Simulation summary

Formula	Symmetry	Case	Method	Remark	Equilibrium activation energy of diffusion by Mo vacancies, from its most stable site (Mo-rich) [eV]	Equilibrium activation energy of diffusion by Mo vacancies, from its most stable site (Al-rich) [eV]
AlMo₃	Pm-3n	Ga impurity, element-rich limits at μi = μi(pure element) or where a vacancy formation energy reaches zero, other compounds neglected	r2SCAN	this method missed its lab check; this route is in doubt	7.64	5.94